Simulation summary

a 3C-C layer (10 µm, 1e16 cm⁻³ doping) was studied in VASP (mBJ), where its V_(BR) equals 1560 V, its E-field for an electron avalanche coefficient of 10⁴ cm⁻¹ equals 5.38 MV/cm and its hole impact ionization threshold energy equals 7.11 eV.
2e15 cm-3 doped 3C-BN of thickness 30 µm was studied in PBE bands corrected to HSE06 with PBE electron-phonon scattering, in energy-diffusion and device equations, where its V_(BR) equals 8920 V.
a 40 µm thick 2H-GaN layer with a doping concentration of 2 × 10¹⁵ cm⁻³ was studied in PBE bands corrected to HSE06 with PBE electron-phonon scattering, in energy-diffusion and device equations, where its V_(BR) equals 3950 V.